Computed values

We ran r2SCAN+rVV10 on Y2In2SeS3 (space group P3m1) and found that its formation enthalpy is -1.59 eV per atom.
When Ba3Si3ON5Cl (space group Cc) is calculated with r²SCAN, the hole effective mass along the c axis is 0.42 m₀, the m<sub>h</sub>* along b is 2.3 m₀ and the hole effective mass perpendicular to the bc plane is 7.6 m₀.